LAK on r2SCAN geometries run on amorphous phase of In-Ga-Zn-O with 1:3:6 cation stoichiometry, O vacancy holding one H (charge 0; as H on metal; the missing O was bonded to 4 Zn; nearest metals Zn at 1.8 Å, Zn at 2.2 Å, Zn at 2.8 Å, Zn at 2.9 Å and In at 3.4 Å) (remark: not checked against measurements; a learned potential made the glass; it may ionize in a larger cell; this form is never the stable one in HSE06) finished: standard deviation of the full EPR spectrum due to In, Ga and H hyperfine splittings = 697.8 mT, rms width of the whole ESR spectrum from In, Ga and H hyperfine coupling with the dominant nucleus omitted = 6.7 mT, spin-density participation ratio normalised to a cell of about 150 atoms = 0.034
HSE06 on r2SCAN geometries run on amorphous Ga-Zn oxide (Ga:Zn = 1:1), O vacancy holding one H (charge 0; as H on metal; the missing O was bonded to 1 Ga and 3 Zn; nearest metals Zn at 1.8 Å, Zn at 1.9 Å, Ga at 1.9 Å, Ga at 2.9 Å and Zn at 3.0 Å) (remark: not checked against measurements; a learned potential made the glass; it may ionize in a larger cell; this form is never the stable one in HSE06) finished: standard deviation of the full EPR spectrum due to In, Ga and H hyperfine splittings = 156.1 mT, rms width of the whole ESR spectrum from In, Ga and H hyperfine coupling with the dominant nucleus omitted = 8.5 mT, spin-density participation ratio normalised to a cell of about 160 atoms = 0.025
r2SCAN run on amorphous phase of In-Ga-Zn-O with 1:2:1 cation stoichiometry, O vacancy with two H 2.4 and 2.7 Å away (charge +1; as H2; the missing O was bonded to 1 In, 1 Ga and 1 Zn; the metals nearest to the vacant site are Ga at 2.0 Å, Zn at 2.0 Å, In at 2.9 Å, Ga at 3.1 Å and Ga at 3.2 Å) (remark: not checked against measurements; a learned potential made the glass; this form is never the stable one in HSE06) finished: standard deviation of the full EPR spectrum due to In, Ga and H hyperfine splittings = 82.4 mT, rms width of the whole ESR spectrum from In, Ga and H hyperfine coupling with the dominant nucleus omitted = 12.8 mT, spin-density participation ratio normalised to a cell of about 170 atoms = 0.032